Calculated properties

| formula | space group | theory | result |
|---|---|---|---|
| Mo2CoKO8 | C2/m | PBE+U | volume 17.2 Å³ per atom |
| PdPtGeSi | Pm | vdW-DF-cx | calculated band gap 0.00 eV |